r2SCAN meta-GGA run on CaCrO4 [I41/amd] finished: strongest infrared line = 904 cm-1, strongest infrared line's intensity = 1850 km/mol, total infrared intensity = 3742 km/mol, highest polar longitudinal frequency = 1025 cm-1
r2SCAN+U+rVV10 run on rubidium manganese bromide [P6_3cm, hexagonal] (remark: without LO-TO splitting) finished: highest zone-center phonon = 227 cm-1
r2SCAN+rVV10 run on ordered Zr0.5Ti0.5S3 [Pm, monoclinic], at a temperature of 300 K finished: cubic forces at classical thermal displacements percent of harmonic = 16, four phonon percent of heat carrying phonons scattering = 14, tunnelling percent of conductivity = 3
r2SCAN meta-GGA run on anti-CdI2-type dititanium oxide [P-3m1, trigonal] finished: resistivity at 300 K (a) = 28 μΩ cm, resistivity at 300 K (c) = 12 μΩ cm
r2SCAN+U run on Cu3CrF8 [C2] (remark: has imaginary modes; without LO-TO splitting) finished: highest zone-center phonon = 562 cm-1
r2SCAN + spin-orbit coupling run on BaCa2Sb2 [P-3m1, trigonal], p-type transport finished: highest power factor over relaxation time (300 K) = 6.6 ×10¹⁰ W/(m K² s), highest power factor over relaxation time (600 K) = 18 ×10¹⁰ W/(m K² s), highest power factor over relaxation time (900 K) = 24 ×10¹⁰ W/(m K² s)
r2SCAN meta-GGA run on YCu2Si2 [I4/mmm, tetragonal] finished: vibrational free energy (50 K) = 40 meV/atom, vibrational free energy (100 K) = 38 meV/atom, vibrational free energy (200 K) = 24 meV/atom, vibrational free energy (298 K) = -1 meV/atom, vibrational free energy (600 K) = -116 meV/atom, vibrational free energy (1000 K) = -328 meV/atom
HSE06 + spin-orbit coupling run on Cu2CdSnTe3S [Cm] finished: undoped conductivity over relaxation time (third, 300 K) = 4.9e-06 ×10¹⁸ per Ω m s, undoped conductivity over relaxation time (third, 600 K) = 0.0068 ×10¹⁸ per Ω m s, undoped conductivity over relaxation time (third, 900 K) = 0.10 ×10¹⁸ per Ω m s